PBEsol ΔSCF on r2SCAN+rVV10 geometries run on a-SiO2 functionalized with OH at 4.1 groups/nm², C atom (in C2H5OSi; bonded to 2 H, O and C) of the adsorbed product of the step O-H* + (O)2Si(OEt)2* → (O)3Si(OEt)* + EtOH (earlier: Si(OEt)4 binds at O-H and loses OEt as EtOH, then the grafted group loses OEt as EtOH to another O-H), coverage 0.69 per nm² (remark: its lab check passed, but had no case like this; one small patch, and a learned potential made the glass; the surface is metastable, as it has a lower form; the product may have lower forms) finished: C 1s core-level binding energy (CLBE, from the surface's pre-adsorption vacuum level, aligned to one measured peak) = 291.95 eV
PBEsol ΔSCF on r2SCAN+rVV10 geometries run on clean (001)-oriented monoclinic HfO2 surface, C atom (bonded to 3 H and Si; one of 3 alike) of intact adsorbed SiMe3(NMe2), coverage 0.95 per nm² (remark: its lab check passed, but had no case like this; the surface is metastable, as it has a lower form; a bond of the surface opens) finished: C 1s core-level binding energy (CLBE, from the surface's pre-adsorption vacuum level, aligned to one measured peak) = 289.67 eV